Simulation summary

With LDA, we obtain for h-boron nitride in P6₃/mmc (-0.75% biaxial strain in the (0001) plane) (remark: doubtful) a hole conductivity effective mass (directional harmonic mean) of 0.884 m0.
Calculations on GeIn₃SbS₇ in P3m1 with r2SCAN yield a hole conductivity effective mass (directional harmonic mean) of 0.559 m0.